Calculated properties

Q: What does r²SCAN give for an In_{Sc} center (site 2 of 3) in Sc₃Se₂ (Pnma, orthorhombic) (1-in-24 replacement)?
A: The cell parameter a is 10.57 Å, the b-axis lattice constant is 3.682 Å, the lattice constant c is 10.39 Å, the mean distance between the dopant and its 4 nearest neighbours is 3.024 Å and the change in average atomic volume is 1.188 %.

Q: What does r²SCAN give for Ni substituting for Rh in C15 LaRh2 (Fd-3m) (1 in 16)?
A: The cell parameter a is 7.630 Å, the mean distance between the dopant and its 6 nearest neighbours is 2.629 Å and the change in average atomic volume is -0.861 %.

Task: estimate the r²SCAN result for MoPAs (Cmc2₁, orthorhombic).
Answer: cell parameter a 3.204 Å, b-axis lattice constant 11.51 Å, lattice constant c 5.154 Å, density 7.052 g/cm^3, mean nearest-neighbour (NN) spacing 2.354 Å and minimum distance between any two atoms 2.290 Å

Task: estimate the r²SCAN result for Co substituting for V (12-fold site) in V3B2 (P4/mbm) (1 in 18).
Answer: cell parameter a 5.683 Å, lattice constant c 3.002 Å, mean distance between the dopant and its 12 nearest neighbours 2.480 Å and change in average atomic volume -0.782 %

Q: What does r²SCAN give for In₄GaAlN₆ (R3, rhombohedral)?
A: The cell parameter a is 5.897 Å and the lattice constant c is 16.61 Å.

Task: estimate the PBEsol result for Si substituting for Ge in DyNi2Ge2 (I4/mmm) (25% Si).
Answer: cell parameter a 4.005 Å, lattice constant c 9.584 Å, mean distance between the dopant and its 5 nearest neighbours 2.292 Å and change in average atomic volume -1.893 %

Q: What does r²SCAN give for Rb substituting for Ba in Ba2ZnSi2O7 (C2/c) (12.5% Rb)?
A: The cell parameter a is 8.466 Å, the b-axis lattice constant is 10.78 Å, the lattice constant c is 8.464 Å, the mean distance between the dopant and its 8 nearest neighbours is 2.946 Å and the change in average atomic volume is 0.951 %.

Q: What does r²SCAN give for an Al_{Zn} center (8-fold site) in Sc₅CoZn₄ (P4/mmm, tetragonal) (1-in-16 replacement)?
A: The cell parameter a is 3.288 Å, the lattice constant c is 16.62 Å, the mean distance between the dopant and its 8 nearest neighbours is 2.908 Å and the change in average atomic volume is 0.299 %.

Task: estimate the r²SCAN result for a Zn_{As} center in Ba₂Au₂SnAs (P-6m2, hexagonal) (1-in-4 replacement).
Answer: cell parameter a 4.677 Å, lattice constant c 9.464 Å, mean distance between the dopant and its 3 nearest neighbours 2.627 Å and change in average atomic volume -0.021 %

Task: estimate the r2SCAN+D3(BJ) result for WMo₃S₆Se₂ (Imm2, orthorhombic).
Answer: cell parameter a 3.203 Å, b-axis lattice constant 25.11 Å and lattice constant c 5.541 Å

Task: estimate the r²SCAN result for SrAu4Sb (F-43m).
Answer: cell parameter a 8.047 Å

Q: What does r²SCAN give for a B_{Ge} center (site 4 of 4) in Sn₅Ge₇ (P-4m2, tetragonal) (1-in-14 replacement)?
A: The cell parameter a is 4.195 Å, the lattice constant c is 18.19 Å, the mean distance between the dopant and its 4 nearest neighbours is 2.313 Å and the change in average atomic volume is -4.069 %.

Q: What does r²SCAN give for a Na_{Mg} center (site 1 of 3) in Mg₃ZnO₄ (Cm, monoclinic) (1-in-12 replacement)?
A: The cell parameter a is 11.77 Å, the b-axis lattice constant is 3.282 Å, the lattice constant c is 5.688 Å, the mean distance between the dopant and its 4 nearest neighbours is 2.181 Å and the change in average atomic volume is 1.730 %.

Q: What does r²SCAN give for WGeAs (C2/m, monoclinic)?
A: The cell parameter a is 9.226 Å, the b-axis lattice constant is 3.301 Å, the lattice constant c is 7.685 Å, the density is 10.87 g/cm^3, the mean nearest-neighbour (NN) spacing is 2.556 Å and the ∠(a, c) of the conventional cell is 120.1 deg.

Task: estimate the PBEsol result for alpha-uranium(VI) oxide (P-3m1, trigonal).
Answer: cell parameter a 3.762 Å and lattice constant c 4.116 Å
When UO3 (P-3m1) is measured, a = 3.963, c = 4.16 Å (UO3(I), hexagonal, X-ray diffraction).

Q: What does r²SCAN give for Zr substituting for Ta in TlCu2TaS4 (Pm) (1 in 4)?
A: The cell parameter a is 5.560 Å, the b-axis lattice constant is 7.330 Å, the lattice constant c is 9.640 Å, the mean distance between the dopant and its 4 nearest neighbours is 2.413 Å and the change in average atomic volume is 0.454 %.

Task: estimate the r²SCAN result for a Pd_{Ni} center (site 2 of 4) in RhCo₅Ni₄ (P1, triclinic) (1-in-12 replacement).
Answer: cell parameter a 4.341 Å, b-axis lattice constant 5.022 Å, lattice constant c 5.638 Å, mean distance between the dopant and its 12 nearest neighbours 2.559 Å and change in average atomic volume 1.538 %

Task: estimate the r²SCAN result for an Ag_{Pt} center in La₂PtCu₃ (Fmmm, orthorhombic) (1-in-6 replacement).
Answer: cell parameter a 7.777 Å, b-axis lattice constant 8.701 Å, lattice constant c 15.03 Å, mean distance between the dopant and its 3 nearest neighbours 2.600 Å and change in average atomic volume 0.563 %

Q: What does r²SCAN give for a Pd_{W} center (12-fold site) in A15 tungsten (1-in-32 replacement)?
A: The cell parameter a is 5.047 Å, the mean distance between the dopant and its 12 nearest neighbours is 2.826 Å and the change in average atomic volume is -0.432 %.

Task: estimate the r²SCAN result for Sr2Rh4BiSb3 (C222).
Answer: cell parameter a 6.533 Å, b-axis lattice constant 6.602 Å and lattice constant c 10.50 Å

Task: estimate the HSE06 result for a Cl_{F} center in potassium tetrafluoropalladate(II) (P4/mmm, tetragonal) (1-in-16 replacement).
Answer: cell parameter a 6.235 Å, lattice constant c 3.563 Å, mean separation between the doped site and its nearest neighbour (NN) 2.269 Å and change in average atomic volume 3.447 %

Q: What does HSE06 give for Mg₈SiSn₃ (Pm-3m, cubic)?
A: The cell parameter a is 6.661 Å, the density is 3.251 g/cm^3, the mean nearest-neighbour (NN) spacing is 2.841 Å and the minimum distance between any two atoms is 2.819 Å.

Task: estimate the r²SCAN result for IrIn₆ (P4/mmm, tetragonal).
Answer: cell parameter a 4.585 Å and lattice constant c 8.025 Å

Q: What does r²SCAN give for MgLa₂Cu₃Zn₄ (P-4m2, tetragonal)?
A: The cell parameter a is 4.182 Å and the lattice constant c is 10.97 Å.

Task: estimate the r²SCAN result for InVSe₂ (P-6m2, hexagonal).
Answer: cell parameter a 3.331 Å, lattice constant c 9.057 Å, density 6.177 g/cm^3, mean nearest-neighbour (NN) spacing 2.597 Å and minimum distance between any two atoms 2.469 Å

Q: What does r²SCAN give for Ag₂In₂SiS₆ (Cc, monoclinic)?
A: The cell parameter a is 12.25 Å, the b-axis lattice constant is 7.204 Å and the lattice constant c is 12.23 Å.

Task: estimate the HSE06 result for a S_{O} center (site 5 of 8) in ScAlNb₂O₈ (Cm, monoclinic) (1-in-32 replacement).
Answer: cell parameter a 12.43 Å, b-axis lattice constant 3.823 Å, lattice constant c 6.801 Å, mean distance between the dopant and its 2 nearest neighbours 2.283 Å and change in average atomic volume 1.762 %

Task: estimate the r²SCAN result for an In_{Ge} center (next to 1 Ge, 4 Si, 1 V and 4 W) in VW₂Ge₃Si₃ (I4mm, tetragonal) (1-in-12 replacement).
Answer: cell parameter a 3.252 Å, lattice constant c 24.15 Å, mean distance between the dopant and its 10 nearest neighbours 2.747 Å and change in average atomic volume 1.442 %

Task: estimate the r²SCAN result for Ba substituting for La in MgLaCu2Al (I-4m2) (1 in 5).
Answer: cell parameter a 4.225 Å, lattice constant c 11.29 Å, mean distance between the dopant and its 16 nearest neighbours 3.422 Å and change in average atomic volume 1.872 %

Q: What does r²SCAN give for an As_{Ge} center in VCoGe (F-43m, cubic) (1-in-8 replacement)?
A: The cell parameter a is 5.469 Å, the mean distance between the dopant and its 4 nearest neighbours is 2.347 Å and the change in average atomic volume is 0.025 %.

Q: What does r²SCAN give for a Ge_{As} center in Ti₄N₂AsSb (P-6m2, hexagonal) (1-in-4 replacement)?
A: The cell parameter a is 3.214 Å, the lattice constant c is 12.27 Å, the mean distance between the dopant and its 6 nearest neighbours is 2.639 Å and the change in average atomic volume is 0.090 %.

Task: estimate the HSE06 result for NaTlO2 (I41/amd).
Answer: cell parameter a 4.819 Å, lattice constant c 9.286 Å, density 7.987 g/cm^3, mean nearest-neighbour (NN) spacing 2.187 Å and minimum distance between any two atoms 2.110 Å